Calculated properties

Calculations on Hf1 S4 Sn1 (space group P3m1, No. 156) (+0.75% [1$\bar{1}$00]/[11$\bar{2}$0] shear strain) with GLLB-SC yield a theoretical band gap of 2.25 eV.
In experiments on ZrSiO4 (phase not stated) at ambient pressure, the band gap is 6.5 eV. Calculations on ZrSiO4 (space group Ima2) (at 3 GPa) with HSE06 yield a theoretical band gap of 5.95 eV.
Calculations on Mo1 O6 W1 (space group Cmcm, No. 63) with LAK yield a theoretical band gap of 0.74 eV.
Calculations on N3 Sc2 Y1 (space group I4/mmm, No. 139) ((001) in-plane biaxial strain of +2.4%) with PBEsol yield a theoretical band gap of 0.00 eV.
With PBE, we obtain for Mg1 O6 Sn2 Zn1 (space group R3, No. 146) ((11$\bar{2}$0) in-plane biaxial strain of +2%) a theoretical band gap of 1.72 eV.
Measurements on GaP0.75As0.25 (alloy, F-43m) find a band gap of 2.12 eV (300 K, indirect, single-crystal epitaxial film, optical measurement). With PBE, we obtain for Ga4P3As (space group P3m1) a theoretical band gap of 0.91 eV.
Calculations on F6 Nb1 Zr1 (space group Fm$\bar{3}$m, No. 225) ((001) in-plane biaxial strain of +1.5%) with PBE yield a theoretical band gap of 0.00 eV.
With PBE, we obtain for HfZr2TiO8 (space group P-4m2) (at 16 GPa) a theoretical band gap of 2.37 eV.